Simulation summary

HSE gives NiAgPb₄ (P4/mmm, #123) a near-Fermi-level density of states (DOS, window half-width ≈ 0.2 eV) of 0.452 states/eV per atom.

M06-SX gives Mg₂LaAs₂ (P3̄m1, #164) a near-Fermi-level density of states (DOS, window half-width ≈ 0.2 eV) of 0.255 states/eV per atom.